First-principles data

At the TASK level, interstitial Zn near the interface of amorphous HfO2 on amorphous In3GaZn2O8 (3.9 Å into the amorphous HfO2 from interface 2, bonded to 5 O at charge +2) (remark: one site in one model; shallow levels aren't counted) shows a stable charge state across the a-In3GaZn2O8 band gap of 2 e.
At the rev-vdW-DF2 level, an ordered monolayer of the phosphonic acid C8H19O3P (R-PO(OH)2 → RPO3* + H2, R = octyl) on clean Al(111) single-crystal surface (remark: this kind of calculation missed its lab check; at one density or more, the molecules pull a cation off the surface, and may etch it) shows an optimal packing density among 3.63, 4.15 and 4.84 (lowest energy per molecule) of 4.84 molecules/nm².
At the HISS level, an interfacial N dangling bond backed by three Ga, with F added, in SiO2 on the polar faces of GaN (1.1 Å into the GaN from interface 2, the N face, (000-1), of GaN against SiO2) (remark: one site in one model; a metastable level in HSE06; a lower structure may be missing; the passivant doesn't stay bonded at the defect; the defect moves or rebonds away from this site; the same calculation in HSE06 missed its lab check) shows a 0/-1 CTL relative to the GaN VBM of 2.64 eV and a -1/-2 CTL relative to the GaN VBM of 2.68 eV.
According to HSE06 ΔSCF on r²SCAN+rVV10 geometries, a surface O atom (bonded to 2 Al, and to Al of the adsorbate; accepting an H bond from O; 0.1 Å below the adsorbate-free surface's top heavy atom) beside the adsorbed product of the step O-AlMe(OiPr)* + O3 → O-Al(OiPr)(OOOMe)* (earlier: AlMe2(OiPr) monomer binds at O-H and loses Me as CH4) on hydroxylated α-Al2O3(0001) termination with 15.3 μ-OH/nm² (coverage 0.73 per nm²) (remark: its lab check passed, but had no case like this; the product may have lower forms) has a binding energy E_b of the oxygen 1s level with respect to the vacuum level of the surface without adsorbates (calibrated to one measured line) of 533.82 eV and an O 1s CLS relative to the substrate component of -0.34 eV.